Simulation summary

- hydroxylated α-Al2O3(0001) surface with 15.3 bridging OH groups per nm², band of the bend of CH bonded to two C and Hf (mixed with the C-C stretch of CH bonded to two C and Hf; the highest in wavenumber of 8 such; one mode per cell) at the reacting site after the step O-H* + Hf(MeCp)2Me(OMe) → O-Hf(MeCp)2(OMe)* + CH4, computational cell 1.4 nm² in area: rev-vdW-DF2 (remark: not checked against measurements; the product may have lower forms) IR intensity per cell with the field normal to the surface 0.0 km/mol
- Si(100)-2×1 saturated with one NH2 and one H per dimer (NH2 groups aligned on one side of the row), band of the scissor of NH2 bonded to Si (2 modes per cell) at the reacting site after the step N-H* + SiMe3(NMe2) → N-SiMe3* + HNMe2, computational cell 1.2 nm² in area: rev-vdW-DF2 (remark: not checked against measurements; the product may have lower forms) IR intensity per cell with the field normal to the surface 9.5 km/mol
- amorphous SiO2 with 4.1 OH per nm², band of the rock of CH3 bonded to N (mixed with the symmetric N-C stretch of CH3 bonded to N; Si-N stretch of N bonded to two C and Si; the 5th highest in wavenumber of 6 such; one mode per cell) at the reacting site after the step O-H* + SiMe2(NMe2)2 → O-SiMe(NMe2)2* + CH4, 1.5 nm² cell: r2SCAN+rVV10 (remark: not checked against measurements; one small patch, and a learned potential made the glass; the product may have lower forms) IR intensity per cell with the field normal to the surface 4.3 km/mol
- Ge(110) with adsorbed H covering the rest of the surface, band of the scissor of SiH2 bonded to Ge and Si (one mode per cell) at the reacting site after the step Si2H6(g) → Si2H5* + H* (at two bonded surface atoms (bare Ge and bare Ge)), computational cell 1.4 nm² in area: rev-vdW-DF2 (remark: not checked against measurements; the product may have lower forms) IR intensity per cell with the field normal to the surface 7.6 km/mol